Calculated properties

With r2SCAN meta-GGA, we obtain for dissolved Hf in Mo (space group Im-3m) (remark: this method missed its lab check on differences between solutes) an activation energy for vacancy-mediated diffusion at equilibrium, referenced to the most stable site of 4.44 eV.
With r2SCAN meta-GGA, we obtain for dissolved Al in Cu (space group Fm-3m) (remark: this method missed its lab check on differences between solutes) an activation energy for vacancy-mediated diffusion at equilibrium, referenced to the most stable site of 1.87 eV.
With RPBE on r2SCAN geometries, we obtain for tungsten impurity atoms dissolved in cubic tantalum metal (space group Im-3m, no. 229) (remark: the same calculation in r2SCAN missed its lab check on differences between solutes) an activation energy for vacancy-mediated diffusion at equilibrium, referenced to the most stable site of 4.24 eV.
Calculations on hafnium impurity atoms dissolved in cubic metallic rhodium (space group Fm-3m, no. 225) with r2SCAN meta-GGA (remark: this method missed its lab check on differences between solutes) yield an activation energy for vacancy-mediated diffusion at equilibrium, referenced to the most stable site of 3.56 eV.
With optB86b-vdW on r2SCAN geometries, we obtain for silicon impurity atoms dissolved in hexagonal titanium (space group P63/mmc, no. 194) (remark: the same calculation in r2SCAN missed its lab check on differences between solutes) an activation energy for vacancy-mediated diffusion at equilibrium, referenced to the most stable site of 3.17 eV.
With PBEsol on r2SCAN geometries, we obtain for copper impurity atoms dissolved in hexagonal osmium (space group P63/mmc, no. 194) (remark: the same calculation in r2SCAN missed its lab check on differences between solutes) an activation energy for vacancy-mediated diffusion at equilibrium, referenced to the most stable site of 6.04 eV.
Calculations on copper impurity atoms dissolved in hexagonal ruthenium metal (space group P63/mmc, no. 194) with optB86b-vdW on r2SCAN geometries (remark: the same calculation in r2SCAN missed its lab check on differences between solutes) yield an activation energy for vacancy-mediated diffusion at equilibrium, referenced to the most stable site of 4.76 eV.
With r2SCAN meta-GGA, we obtain for dissolved La in Ir (space group Fm-3m) (remark: this method missed its lab check on differences between solutes; may not be converged with the cell's size; this route is in doubt) an activation energy for vacancy-mediated diffusion at equilibrium, referenced to the most stable site of 2.99 eV.
With RPBE on r2SCAN geometries, we obtain for silicon impurity atoms dissolved in hexagonal zirconium (space group P63/mmc, no. 194) (remark: the same calculation in r2SCAN missed its lab check on differences between solutes) an activation energy for vacancy-mediated diffusion at equilibrium, referenced to the most stable site of 3.06 eV.
With optB86b-vdW on r2SCAN geometries, we obtain for cobalt impurity atoms dissolved in cubic niobium metal (space group Im-3m, no. 229) (remark: the same calculation in r2SCAN missed its lab check on differences between solutes) an activation energy for vacancy-mediated diffusion at equilibrium, referenced to the most stable site of 4.02 eV.
With PBEsol on r2SCAN geometries, we obtain for nickel impurity atoms dissolved in hexagonal rhenium (space group P63/mmc, no. 194) (remark: the same calculation in r2SCAN missed its lab check on differences between solutes) an activation energy for vacancy-mediated diffusion at equilibrium, referenced to the most stable site of 5.34 eV.